We ran transition-state theory on r2SCAN+rVV10 with PBEsol's prefactor on a single molybdenum adatom on Ta(110) whose surface layer is a quarter Co (remark: not checked against measurements; the adatom is metastable, as it's lower once it enters or rearranges the surface; the slab's magnetism may be an artefact; the added element's arrangement is assumed; the prefactor is assumed, and may be tenfold off) and found that its adatom-surface atom exchange rate per path at 25 °C is 9.3e+06 s⁻¹, its adatom-surface atom exchange rate per path at 100 °C is 1.3e+08 s⁻¹, its adatom-surface atom exchange rate per path at 250 °C is 2.6e+09 s⁻¹ and its adatom-surface atom exchange rate per path at 400 °C is 1.3e+10 s⁻¹.

When Al at the Σ5 (001) twist grain boundary in fcc Rh (substituting for Rh, 1.38 solute atoms per nm²) is calculated with r2SCAN + Landauer transport (remark: this method missed its lab check on pure metals' clean boundaries; may not be converged), the impurity-induced excess boundary resistance (resistance × area) is 0.043 fΩ m², the resistance-area product is 0.441 fΩ m², the 1 − T̄ (T̄ = mean electron transmission probability) is 51.2 % and the ballistic Landauer conductance per unit area is 1.161 ×10¹⁵ S/m².

We ran DD-PBE0 on HSE06 geometries on a Pt atom occupying a Zn lattice site in wurtzite zinc monoxide (P6₃mc) (charge +2, spin 1, about C3v symmetry, nucleus: Pt with 5 O at 2.00 to 2.03 Å, part of the defect and with the most spin) (remark: the ground state is unsure) and found that its local spin population from Voronoi analysis is 1.058 electrons.

We ran r²SCAN on β-Ga₂O₃ (C2/m) containing Nb_Ga defects at 9.5×10²⁰ cm⁻³ (2.5% of all Ga sites) (periodic neutral impurity centers of C1h symmetry, 6 O in the first coordination shell, pristine r2SCAN lattice vectors, non-SOC calculation) (remark: not checked against measurements; one dopant per cell can't show mixed charge states; dopant states pin the Fermi level, so the carrier count is an estimate) and found that its free electrons per dopant is 0.55.

We ran rev-vdW-DF2//r2SCAN+rVV10 on the removal of one surface atom as MgF2(g) on initially clean (100) surface of MgO after 11.4 O per nm² have each been replaced by 2 F (simulation cell with a 1.41 nm² cross-section parallel to the surface) (remark: not checked against measurements; a rebuilt layer, which a real surface needn't reach; an upper bound; the slab may be too thin) and found that its E_rem, lowest value among the sites found, any ligands sourced from the surface is 5.16 eV.

When the gas-phase dissociative ionization e⁻ + AlMe2(Me-amd) → AlMe2 + Me-amd⁺ (rearranged) + 2 e⁻ (Me-amd: N,N'-dimethylacetamidinato) is calculated with ωB97M-V//ωB97X-D3(BJ) (remark: not checked against measurements), the thermochemical threshold Eth(0 K) is 13.39 eV.

We ran binary-encounter-Bethe (BEB) theory on Hartree-Fock orbitals with an ωB97M-V threshold on gaseous BFCl2 (name: dichlorofluoroborane) (remark: not checked against measurements) and found that its electron-impact TICS at 15 eV is 0.523 Å², its electron-impact TICS at 20 eV is 2.18 Å², its electron-impact TICS at 30 eV is 4.87 Å², its electron-impact TICS at 50 eV is 7.32 Å², its electron-impact TICS at 70 eV is 7.99 Å² and its electron-impact TICS at 100 eV is 7.94 Å².

We ran r2SCAN+rVV10 on Al₀.₆₇Sc₀.₃₃N in the flat-layer P6_3/mmc-type hexagonal structure (planarity imposed), 16.7% of cation sites occupied by La (wz (0001) in-plane lattice, ε∥ = +1%, 1 SQS, Al₂₄Sc₁₆La₈N₄₈) and found that its average AIM (Bader) charge of Al is 2.48 e, its average AIM (Bader) charge of Sc is 1.87 e, its average AIM (Bader) charge of La is 1.77 e and its average AIM (Bader) charge of N is -2.16 e.

We ran LDA on r2SCAN+rVV10 geometries on (Sc_Al, O_N) defect pair at the 180° domain wall parallel to (213̄0) in hexagonal wurtzite AlN (IDB* wall with one kink per 2.5 unit cells, moving by kink propagation, q = +1, defect sites (0.333, 0.667, 0) and (0.333, 0.667, 0.5) in the non-polar parent cell, wall area per defect 82 Å²) (remark: not checked against measurements) and found that its domain-wall motion barrier without the defect, for the same wall area is 0.976 eV.

We ran r2SCAN-D4//ωB97X-D3(BJ) on gaseous WCp(NO)⁻ (quartet, anion of: (cyclopentadienyl)(nitrosyl)tungsten) and found that its electronic spin-state splitting E_doublet − E_quartet is 0.24 eV.

We ran rev-vdW-DF2 on a single W adatom on fluorinated α-Al2O3(0001), with 15.3 bridging F per nm² (not reacted with the substrate) (remark: the same calculation in r2SCAN+rVV10 missed its lab check) and found that its atomic binding energy to the surface, referenced to the atom in vacuum (positive if bound) is 0.15 eV.

When the reaction C2H5* → CH3CH* + H* on Mo/Si-terminated tetragonal MoSi2(110) is calculated with r2SCAN+rVV10//rev-vdW-DF2 (remark: the same calculation in rev-vdW-DF2 missed its lab check), the Ea from the adsorbed reactant is 0.58 eV.

When substitutional Au in c-elemental silicon is calculated with HSE, the most positive stable charge state is 1 e and the lower limit of the stable charge states is -1 e.

We ran harmonic transition-state theory on r2SCAN+rVV10//rev-vdW-DF2 on the reaction CH3C(O)O* + O* → CH2C(O)O* + OH* on Ru(10-15) (remark: the same calculation in rev-vdW-DF2 missed its lab check on barriers; the barrier may be too low, as DFT didn't follow the whole path) and found that its log10 of the forward rate constant in site⁻¹ s⁻¹ at 200 °C and unit coverages is -6.7, its log10 of the forward rate constant in site⁻¹ s⁻¹ at 300 °C and unit coverages is -3.6, its log10 of the forward rate constant in site⁻¹ s⁻¹ at 400 °C and unit coverages is -1.3 and its log10 of the site-normalized backward rate constant in s⁻¹ at unit coverages, 300 °C is 1.7.

We ran RPBE on a surface Si vacancy on Si-terminated Ta₂Si(211) (CuAl₂ structure) (most stable rearrangement of the surface atoms found with 1×1 periodicity) (remark: the same calculation in r2SCAN missed its lab check on pure metals' adatoms; this form of the face wouldn't be stable in equilibrium) and found that its barrier height for migration along the [1̄11] direction is 1.27 eV, its diffusion activation energy parallel to [1̄11], including the defect formation energy, for the stoichiometric crystal at 300 °C is 1.61 eV, its energy barrier to migration at right angles to [1̄11] is 2.41 eV and its Arrhenius activation energy for diffusion (formation + migration) at right angles to [1̄11], stoichiometric material at 300 °C is 2.75 eV.

When a surface O atom (bonded to 2 H and Hf; donating an H bond to O; 0.1 Å above the adsorbate-free surface's top heavy atom) beside reacted ZrCl4 (split into Cl3Zr (on Hf and O) and Cl (on Hf)) on OH-terminated m-HfO₂(1̄11) (terminal OH: 2.3 nm⁻², bridging OH: 2.3 nm⁻²) (surface coverage 0.76 nm⁻²) is calculated with r2SCAN ΔSCF on r2SCAN+rVV10 geometries (remark: its lab check passed, but had no case like this; other products may be lower), the EB(O 1s) (adsorbate-free surface E_vac = 0, calibrated to one experimental line) is 538.75 eV, the ΔEB(O 1s) relative to the substrate line is 3.55 eV, the initial-state contribution to the O 1s core-level shift relative to the substrate peak is 1.70 eV and the relaxation contribution to the O 1s chemical shift with respect to the substrate peak is 1.85 eV.